SnSiP3 [No. 62] was studied in HSE06 + spin-orbit coupling, where its intrinsic σ/τ along the a axis at 300 K equals 260 ×10¹⁸ per Ω m s, its intrinsic σ/τ along the a axis at 600 K equals 260 ×10¹⁸ per Ω m s, its intrinsic σ/τ along the a axis at 900 K equals 260 ×10¹⁸ per Ω m s, its ratio of b-axis electrical conductivity to relaxation time at 300 K without doping equals 220 ×10¹⁸ per Ω m s, its ratio of b-axis electrical conductivity to relaxation time at 600 K without doping equals 210 ×10¹⁸ per Ω m s and its ratio of b-axis electrical conductivity to relaxation time at 900 K without doping equals 210 ×10¹⁸ per Ω m s.